Computed values

We ran r2SCAN + one-dimensional multiphonon theory with HSE06 coupling on O on C's site next to a vacancy of Si in 4H-SiC (P63mc) (on the hexagonal site of C and the quasi-cubic site of Si, net spin 1 μB at charge -1 and 0 μB at charge -2) (remark: the carrier changes its orbital on the way; such values missed their lab check badly, and real capture can be far faster) and found that its electron capture cross section by direct multiphonon emission at 300 K for the defect in charge state -1 is 5.1e-19 cm².
When scission of surface-bound Al(CH₃)₂Cl into surface-bound Al(CH₃)Cl and CH₃ on Ni(111) is calculated with harmonic transition-state theory on optB88-vdW//rev-vdW-DF2 (remark: the same calculation in rev-vdW-DF2 missed its lab check on barriers; a bond is so stretched that an adsorbate may be little more than its pieces; a pose with a barely broken bond is lower; it probably has a faster way to split), the log10(k_f/s⁻¹) at 200 °C is 12.3, the log10(k_f/s⁻¹) at 300 °C is 12.2 and the log10(k_f/s⁻¹) at 400 °C is 12.2.
We ran r2SCAN-D4/SMD//B3LYP-D4 with 12 explicit outer waters on the reaction [Ni(NH₂OH)₂(H₂O)₄]²⁺ + NH₂OH ⇌ [Ni(NH₂OH)₃(H₂O)₃]²⁺ + H₂O in aqueous solution (ligand, in any protonation state: hydroxylamine) (remark: the same calculation in ωB97M-V/SMD missed its lab check; the method's mean absolute error on like measurements is 1.9 log units) and found that its binding constant expressed as log10 K at 25 °C is 3.7.
When Si(110), with one H on each top Si atom, after replacing 0.8 H per nm² by F (1.25 nm² cell) is calculated with HSE06//r2SCAN+rVV10 (remark: r2SCAN+rVV10 missed its lab check on level shifts), the shift of the vacuum level from the unmodified surface, relative to the potential deep in the slab is 0.15 eV.
We ran PBEsol ΔSCF on r2SCAN+rVV10 geometries on a surface W atom (bonded to 10 W, and to N of the adsorbate; level with the adsorbate-free surface's top heavy atom) beside reacted NF3 (split into N (on W) and 3 × F (on W)) on bare W(110) surface (adsorbed at an areal density of 0.88/nm²) (remark: its lab check passed, but had no case like this; other products may be lower) and found that its W 4f7/2 core-level binding energy relative to E_F (calibrated against one experimental peak) is 31.31 eV and its ΔE_B(W 4f7/2) relative to the substrate line is -0.08 eV.
When SiF₂_ads on molybdenum (110) is calculated with r2SCAN+rVV10//rev-vdW-DF2 (remark: the same calculation in rev-vdW-DF2 missed its lab check), the ΔE_ads (negative for stable adsorption) is -2.89 eV and the formation energy E_f with respect to gaseous HF, SiH₄ and H₂ is -3.75 eV.
We ran r2SCAN + harmonic transition-state theory on an Ga3≡As• dangling bond near the HfO₂/GaAs(110) interface (1.2 Å into the GaAs from interface 2, the lower (110) face of GaAs against HfO2, total charge +1, reaction: As-H + H in a bond of the channel → bare As + H2) (remark: one path at one site in one model; the bonds that change differ from those named; the H2 is bound to the site; a lower spin state wasn't relaxed; only H's modes are counted, with one too many at the saddle; no tunnelling; not checked against measurements) and found that its H/D KIE for the forward step at 125 °C is 1.5 and its H/D KIE for the forward step at 400 °C is 1.2.
We ran LDA on rutile TiO₂ with 3 Sc substituting for Ti and 1 Sc interstitial per 12 formula units (lowest-energy arrangement identified, unstressed, P1, a ≤ b in the ideal rutile setting, single-domain constant-strain response at 0 K) (remark: the same calculation in r2SCAN+rVV10 missed its lab check; the rutile cell can't hold a distortion that may lower it; undoped rutile TiO2 comes out much too soft) and found that its smallest principal static dielectric constant ε_s,min is 45.0, its middle eigenvalue of the static dielectric tensor is 53.4 and its ε_static (largest eigenvalue) is 79.0.